RuAl (Pm-3m), step along [011] on the Al-ended (100) surface, unreconstructed, one layer high, from the vicinal (3 -1 1) surface with terraces 6.3 Å wide, second lowest-energy edge termination in PBEsol at midway chemical potentials, whose least coordinated atom is Al with 4 neighbours, with 1 more Al atom per period than the crystal and its terraces would have by RPBE on rescaled PBEsol geometries (remark: such dipoles came out smaller than the few measured ones) => step-edge dipole p_step per unit cell along the step (positive if the work function drops) -0.605 D
cubic Ni-Al compound NiAl (Pm-3m, No. 221), surface step with line direction [001] on the (110) plane, unreconstructed single-layer step, vicinal (210) surface, terrace width 6.1 Å, most stable edge termination in PBEsol at mid-range chemical potentials, lowest-coordinated atom 8-fold Al, excess of 0.5 Al atoms per period relative to bulk plus terraces by RPBE on rescaled PBEsol geometries (remark: such dipoles came out smaller than the few measured ones) => step-edge dipole p_step per unit cell along the step (positive if the work function drops) 0.200 D
nickel silicide NiSi2, A-type step on the (111) surface, CaF2-type, unreconstructed vicinal (223), 15.4 Å wide terraces terminated by a complete Si-Ni-Si trilayer, stoichiometric monolayer-high step, lowest-energy edge (PBEsol, midpoint of the chemical potential range), least coordinated atom Si (CN = 5) by LDA on rescaled PBEsol geometries (remark: such dipoles came out smaller than the few measured ones) => step-edge dipole p_step per unit cell along the step (positive if the work function drops) -0.352 D
cubic Ir (Fm-3m, No. 225), A-type step on the (111) surface, non-reconstructed (557) vicinal slab, 1 ML step height, 13.3 Å terrace width by r2SCAN+rVV10 on rescaled PBEsol geometries (remark: such dipoles came out smaller than the few measured ones) => step-edge dipole p_step per unit cell along the step (positive if the work function drops) 0.139 D
tungsten silicide WSi2, surface step with line direction [1-10] on the (110) plane, C11b structure, unreconstructed, one layer high, from the vicinal (3 3 -2) surface with terraces 11.7 Å wide, lowest-energy edge termination in PBEsol at midway chemical potentials, whose least coordinated atom is Si with 5 neighbours, with 1 more Si atom per period than the crystal and its terraces would have by RPBE on rescaled PBEsol geometries (remark: rough, as it depends on the slab's thickness; such dipoles came out smaller than the few measured ones) => step-edge dipole p_step per unit cell along the step (positive if the work function drops) -0.096 D
cubic Al (Fm-3m, No. 225), A-type step on the (111) surface, non-reconstructed (557) vicinal slab, 1 ML step height, 13.9 Å terrace width by LDA on rescaled PBEsol geometries (remark: such dipoles came out smaller than the few measured ones) => step-edge dipole p_step per unit cell along the step (positive if the work function drops) -0.064 D
Al-Sc compound Al3Sc, B-steps, running along a close-packed direction with triangular microfacets, on the (111) surface, L12 structure, unreconstructed, one layer high, from the vicinal (332) surface with terraces 13.3 Å wide, second lowest-energy edge termination in PBEsol at midway chemical potentials, whose least coordinated atom is Sc with 7 neighbours, with 0.33 more Sc atoms per period than the crystal and its terraces would have by LDA on rescaled PBEsol geometries (remark: such dipoles came out smaller than the few measured ones) => step-edge dipole p_step per unit cell along the step (positive if the work function drops) 0.495 D
cubic titanium nitride TiN (Fm-3m, No. 225), open step edge running parallel to [11-2] on N-terminated (111) terraces, unreconstructed, one layer high, from the vicinal (375) surface with terraces 7.4 Å wide, second lowest-energy edge termination in PBEsol at midway chemical potentials, whose least coordinated atom is N with 2 neighbours, stoichiometric by RPBE on rescaled PBEsol geometries (remark: such dipoles came out smaller than the few measured ones) => step-edge dipole p_step per unit cell along the step (positive if the work function drops) 0.769 D
cubic Ag (Fm-3m, No. 225), A-type step on the (111) surface, non-reconstructed (557) vicinal slab, 1 ML step height, 14.1 Å terrace width by DFT-PBEsol (remark: such dipoles came out smaller than the few measured ones) => step-edge dipole p_step per unit cell along the step (positive if the work function drops) 0.100 D
cobalt silicide CoSi2, A-type step on the (111) surface, structure: fluorite (C1), reconstruction: none, terrace termination: full Si-Co-Si layer, step height: one layer, vicinal surface: (112), terrace width: 8.7 Å, edge termination: third lowest in PBEsol energy at mid-range μ, least coordinated atom: Co (CN 4), Si deficiency relative to bulk and terraces: 1 per period by DFT-PBEsol (remark: such dipoles came out smaller than the few measured ones) => step-edge dipole p_step per unit cell along the step (positive if the work function drops) 0.597 D
cubic Rh (Fm-3m, No. 225), A-type step on the (111) surface, non-reconstructed (223) vicinal slab, 1 ML step height, 10.8 Å terrace width by LDA on rescaled PBEsol geometries (remark: such dipoles came out smaller than the few measured ones) => step-edge dipole p_step per unit cell along the step (positive if the work function drops) 0.145 D
cubic W (Im-3m, No. 229), surface step with line direction [1-11] on the (110) plane, non-reconstructed (4 3 -1) vicinal slab, 1 ML step height, 9.0 Å terrace width by LDA on rescaled PBEsol geometries (remark: such dipoles came out smaller than the few measured ones) => step-edge dipole p_step per unit cell along the step (positive if the work function drops) 0.163 D
Ti (P63/mmc), close-packed steps (A and B in turn) on the (0001) surface, unreconstructed, one layer high, from the vicinal (01-19) surface with terraces 11.3 Å wide, mean of two alternating steps by DFT-PBEsol (remark: such dipoles came out smaller than the few measured ones) => step-edge dipole p_step per unit cell along the step (positive if the work function drops) 0.382 D
cubic Cu (Fm-3m, No. 225), surface step with line direction [011] on the (100) plane, non-reconstructed (3 -1 1) vicinal slab, 1 ML step height, 3.8 Å terrace width by RPBE on rescaled PBEsol geometries (remark: rough, as it depends on the slab's thickness; such dipoles came out smaller than the few measured ones) => step-edge dipole p_step per unit cell along the step (positive if the work function drops) 0.031 D
hexagonal Ru (P63/mmc, No. 194), step edge parallel to [1-210] (vicinal tilt toward (10-10)) between (10-11) terraces, one-layer step derived from non-reconstructed vicinal (30-32), 13.4 Å terraces capped by a narrowly spaced plane pair, second most energetically favorable edge termination at the PBEsol level, its lowest-coordination site being Ru with 6 nearest neighbors by LDA on rescaled PBEsol geometries (remark: such dipoles came out smaller than the few measured ones) => step-edge dipole p_step per unit cell along the step (positive if the work function drops) 0.285 D
cubic Pb (Fm-3m, No. 225), surface step with line direction [011] on the (100) plane, non-reconstructed (9 -1 1) vicinal slab, 1 ML step height, 15.7 Å terrace width by DFT-PBEsol (remark: rough, as it depends on the slab's thickness; such dipoles came out smaller than the few measured ones) => step-edge dipole p_step per unit cell along the step (positive if the work function drops) 0.033 D
molybdenum silicide MoSi2, surface step with line direction [3-31] on the (110) plane, C11b structure, unreconstructed, one layer high, from the vicinal (2 1 -3) surface with terraces 3.4 Å wide by DFT-PBEsol (remark: such dipoles came out smaller than the few measured ones) => step-edge dipole p_step per unit cell along the step (positive if the work function drops) 0.008 D
cubic Mo (Im-3m, No. 229), step edge parallel to [0-11] (vicinal tilt toward (100)) between (211) terraces, non-reconstructed (311) vicinal slab, 1 ML step height, 7.2 Å terrace width by RPBE on rescaled PBEsol geometries (remark: such dipoles came out smaller than the few measured ones) => step-edge dipole p_step per unit cell along the step (positive if the work function drops) 0.174 D
hexagonal Co (P63/mmc, No. 194), close-packed step edges (alternating A/B) on the (0001) face, average of the two alternating single-layer steps on the unreconstructed stepped (01-14) surface with 4.2 Å wide terraces by LDA on rescaled PBEsol geometries (remark: such dipoles came out smaller than the few measured ones) => step-edge dipole p_step per unit cell along the step (positive if the work function drops) 0.154 D
cubic Ta (Im-3m, No. 229), surface step with line direction [1-11] on the (110) plane, non-reconstructed (4 3 -1) vicinal slab, 1 ML step height, 9.4 Å terrace width by DFT-PBEsol (remark: such dipoles came out smaller than the few measured ones) => step-edge dipole p_step per unit cell along the step (positive if the work function drops) 0.345 D